{"compound": "LiCu2", "space_group": "P6/mmm", "method": "PBEsol", "ρ [g cm⁻³]": 6.068, "mean NN distance [angstrom]": 2.417, "cell parameter a [angstrom]": 4.179, "unit-cell parameter c [angstrom]": 2.426, "⟨d⟩ from the Cu site to its 11 NNs [angstrom]": 2.572}
{"compound": "Zn6S3SeTe2", "space_group": "P3m1", "method": "PBEsol", "ρ [g cm⁻³]": 5.045, "mean NN distance [angstrom]": 2.390, "cell parameter a [angstrom]": 3.987, "unit-cell parameter c [angstrom]": 19.67, "⟨d⟩ from the Zn site to its 4 NNs [angstrom]": 2.452}
{"compound": "BiVSe4", "space_group": "Cmmm", "method": "PBEsol", "ρ [g cm⁻³]": 6.182, "mean NN distance [angstrom]": 2.512, "cell parameter a [angstrom]": 8.736, "b-axis length [angstrom]": 8.848, "unit-cell parameter c [angstrom]": 4.002, "⟨d⟩ from the V site to its 6 NNs [angstrom]": 2.468}
{"compound": "α-quartz SiO2", "space_group": "P3121", "method": "PBE", "ρ [g cm⁻³]": 2.476, "mean NN distance [angstrom]": 1.625, "cell parameter a [angstrom]": 5.029, "unit-cell parameter c [angstrom]": 5.518, "shortest distance between silicon and a neighbouring atom [angstrom]": 1.625, "measured": "density 2.65 g/cm³ (α-quartz (low quartz)), a = 4.913 Å (low quartz (α-quartz))"}
{"compound": "LaTaO4 (lanthanum tantalate)", "space_group": "P-4m2", "method": "PBEsol", "ρ [g cm⁻³]": 8.621, "mean NN distance [angstrom]": 2.162, "cell parameter a [angstrom]": 3.606, "unit-cell parameter c [angstrom]": 5.685, "⟨d⟩ from the La site to its 4 NNs [angstrom]": 2.290}
{"compound": "CoRhAl2", "space_group": "P4/mmm", "method": "PBEsol", "ρ [g cm⁻³]": 7.325, "mean NN distance [angstrom]": 2.493, "cell parameter a [angstrom]": 2.910, "unit-cell parameter c [angstrom]": 5.777, "⟨d⟩ from the Rh site to its 14 NNs [angstrom]": 2.706}
{"compound": "Mg4ReGa", "space_group": "F-43m", "method": "PBEsol", "ρ [g cm⁻³]": 5.467, "mean NN distance [angstrom]": 2.806, "cell parameter a [angstrom]": 7.542, "⟨d⟩ from the Mg site to its 6 NNs [angstrom]": 2.667}
{"compound": "Al3P2Sb", "space_group": "Imm2", "method": "PBE", "ρ [g cm⁻³]": 3.106, "mean NN distance [angstrom]": 2.431, "cell parameter a [angstrom]": 4.056, "b-axis length [angstrom]": 12.17, "unit-cell parameter c [angstrom]": 5.735, "⟨d⟩ from the Al site to its 4 NNs [angstrom]": 2.489}
{"compound": "PdNi6AgIn4", "space_group": "Pmm2", "method": "PBE", "ρ [g cm⁻³]": 8.357, "mean NN distance [angstrom]": 2.569, "cell parameter a [angstrom]": 4.432, "b-axis length [angstrom]": 5.185, "unit-cell parameter c [angstrom]": 8.868, "⟨d⟩ from the Ag site to its 9 NNs [angstrom]": 2.717}
{"compound": "CrCdSTe", "space_group": "P3m1", "method": "PBEsol", "ρ [g cm⁻³]": 6.382, "mean NN distance [angstrom]": 2.634, "cell parameter a [angstrom]": 3.811, "unit-cell parameter c [angstrom]": 6.703, "⟨d⟩ from the Cd site to its 7 NNs [angstrom]": 2.959}
{"compound": "GaBi (gallium bismuthide)", "space_group": "P63/mmc", "method": "PBE", "ρ [g cm⁻³]": 8.570, "mean NN distance [angstrom]": 3.013, "cell parameter a [angstrom]": 4.050, "unit-cell parameter c [angstrom]": 7.605, "shortest distance between bismuth and a neighbouring atom [angstrom]": 3.013}
{"compound": "PdZnAl", "space_group": "F-43m", "method": "PBEsol", "ρ [g cm⁻³]": 6.545, "mean NN distance [angstrom]": 2.540, "cell parameter a [angstrom]": 5.865, "⟨d⟩ from the Pd site to its 8 NNs [angstrom]": 2.540}
{"compound": "B2NAs", "space_group": "P3m1", "method": "PBEsol", "ρ [g cm⁻³]": 4.742, "mean NN distance [angstrom]": 1.721, "cell parameter a [angstrom]": 2.988, "unit-cell parameter c [angstrom]": 5.008, "⟨d⟩ from the As site to its 4 NNs [angstrom]": 1.970}
{"compound": "CrTaS2Se2", "space_group": "P3m1", "method": "rev-vdW-DF2", "ρ [g cm⁻³]": 6.626, "mean NN distance [angstrom]": 2.436, "cell parameter a [angstrom]": 3.264, "unit-cell parameter c [angstrom]": 12.36, "⟨d⟩ from the Ta site to its 6 NNs [angstrom]": 2.517}
{"compound": "KCaHfNbO6", "space_group": "F-43m", "method": "PBEsol", "ρ [g cm⁻³]": 5.697, "mean NN distance [angstrom]": 2.155, "cell parameter a [angstrom]": 8.045, "⟨d⟩ from the Hf site to its 6 NNs [angstrom]": 2.049}
{"compound": "InN (indium(III) nitride)", "space_group": "F-43m", "system": "uniaxially strained by +3% along [110]", "method": "PBEsol", "ρ [g cm⁻³]": 6.827, "mean NN distance [angstrom]": 2.163, "shortest In–neighbor distance in the first coordination shell [angstrom]": 2.163, "longest In bond length in the first coordination shell [angstrom]": 2.173, "mean transverse strain ε_trans [%]": -0.998, "measured": "unstrained InN (cubic, F-43m): density 6.97 g/cm³ (X-ray)"}